Calculated properties

When the point defect Hg_In in InBi (indium monobismuthide) [P-6m2, no. 187] (on 1 of 18 sublattice sites) is calculated with LDA (remark: doubtful: the cells may differ in a second way, such as a distortion that only some of them made, so their differences needn't come from the stated change), the density of states N(E) averaged over approximately EF ± 0.4 eV is 0.494 states/eV per atom.

When the point defect Ru_Cd in Cu2CdSiSe4 [Pmn21, no. 31] (on 1 of 4 sublattice sites) is calculated with PBEsol+DMFT, the max. long-lived d moment (PM state) is 0.623 Bohr magnetons and the largest instantaneous d-shell moment m_inst is 1.387 Bohr magnetons.

When Zr substituting for Sc in Ca2ScPd3As4 [P-4m2] (1 in 4) is calculated with BEEF-vdW, the density of states N(E) averaged over approximately EF ± 0.4 eV is 0.360 states/eV per atom.

When the point defect Ca_Ba (site 2 of 2) in Ba3Sc2BiO9 [P-3m1, no. 164] (on 1 of 6 sublattice sites) is calculated with r2SCAN+SOC (remark: doubtful: it includes the strain energy of another functional's geometry), the energy of substitution is 0.59 eV.

When the point defect As_Te (site 5 of 5) in MgCd4Te5 [R3m, no. 160] (on 1 of 20 sublattice sites) is calculated with r2SCAN, the energy of substitution is 1.78 eV.

We ran HISS+SOC on TaAu4 [I4/m] and found that its density of states N(E) averaged over approximately EF ± 0.4 eV is 0.443 states/eV per atom.

We ran r2SCAN+D3(BJ) on the point defect P_Te (site 3 of 3) in SnPt3S5Te3 [P1, no. 1] (on 1 of 6 sublattice sites) and found that its density of states N(E) averaged over approximately EF ± 0.4 eV is 0.244 states/eV per atom.

We ran r2SCAN on Hf3Ge2 [P4/mbm, no. 127] and found that its formation enthalpy is -0.76 eV atom⁻¹.

We ran PBEsol on Sr4Mg5La [P4/mmm, no. 123] and found that its lowest q = 0 optical phonon frequency ν_opt (minus sign if imaginary) is 42.05 cm-1.

We ran r2SCAN on Ga substituting for Cr in Cr3Ge [Pm-3n] (1 in 24) and found that its length of lattice vector a is 4.564 angstrom, its doped-site bond distance d_avg, averaged over the 14 nearest neighbours is 2.680 angstrom and its change in cell volume per atom is 1.137 %.

We ran vdW-DF-cx on Zn substituting for Cu in Cu2HgGeS2Te2 [Fmm2] (1 in 8) and found that its density of states N(E) averaged over approximately EF ± 0.4 eV is 0.157 states/eV per atom.

When NaOsF6 [C2, no. 5] is calculated with SevenNet-0 (machine-learned potential), the cell volume per atom is 15.9 Å³/atom.